Simulation summary

At the r2SCAN meta-GGA level, Cl substituting for Se (site 2 of 2) in La4SbSe3 (Pmmm) (1 in 12) shows a lattice constant a of 4.402 Å, a lattice constant b of 6.231 Å, a lattice constant c of 8.794 Å, a mean distance from the doped site to its 6 nearest neighbours of 3.197 Å and a change in volume per atom of -0.248 %. At the HISS level, the (11-20) surface plane of InBiTe2 (indium bismuth telluride) (R3m) (film thickness 6.6 Å) shows a theoretical smallest direct gap of 0.849 eV. According to mBJ, Ti incorporated on the Ta sublattice in Li2TaBiO6 (lithium tantalum bismuth oxide) (R3) (1 out of 4) has a net spin moment of the cell of 1 μB and a largest spin moment on one atom of 0.315 μB. According to HSE06 hybrid DFT, the (10-10) surface of Zr2Ni4ZnAl (P-3m1) (14.1 Å film) has a work function of 3.68 eV. According to r2SCAN+SOC, Ta incorporated on the Sc sublattice (13-fold site) in Sc3Ge2 (scandium germanide) (R-3) (1 out of 18) has a density of states within about 0.4 eV of the Fermi level of 0.639 states/eV per atom. According to HSE06 hybrid DFT, intermetallic NbMo3 (Immm) has a volume of 15.9 Å³/atom. At the DFT (PBEsol) level, Al2As7B3Ga2 (I-4m2) shows a bulk modulus of 91 GPa. According to AM05, TaW2CrN4 (tantalum tungsten chromium nitride) (P1) has a density of states within about 0.4 eV of the Fermi level of 0.416 states/eV per atom and a largest spin moment on one atom of 1.865 μB.